Simulation summary

DD-PBE0 predicts that amorphous indium silicon oxide (In:Si = 14:1 in atomic ratio) with interstitial hydrogen (152-atom supercell, sample 3) (remark: a learned potential made the glass; the activation energy is too high, to judge by measurements on In-Ga-Zn oxides) has a long-range migration barrier from the lowest-energy site, charge state +1 of 1.26 eV.
DD-PBE0 predicts that interstitial hydrogen in amorphous indium gallium magnesium oxide (In:Ga:Mg = 1:1:1) (154-atom supercell, sample 3) (remark: a learned potential made the glass; the activation energy is too high, to judge by measurements on In-Ga-Zn oxides) has a long-range migration barrier from the lowest-energy site, charge state +1 of 1.52 eV.